First-principles data

| Formula | Symmetry | Case | Theory | Remark | ΔE_B(Nb 3d) relative to Nb_Hf (q = +1) [eV] |
|---|---|---|---|---|---|
| monoclinic HfO2 | P21/c | Nb on Hf's site next to a vacancy of Hf, charge -3, atom: Nb with 7 O at 1.81 to 2.40 Å, part of the defect | PBEsol ΔSCF on r²SCAN geometries | such values missed their lab check, which had only other elements | -1.24 |